| Crystal | Symmetry | Functional | Remark | Energy relative to the P63/mmc phase [meV per atom] |
|---|---|---|---|---|
| BN | P-6m2 | r²SCAN | doubtful: it includes the strain energy of another functional's geometry | -1.75 |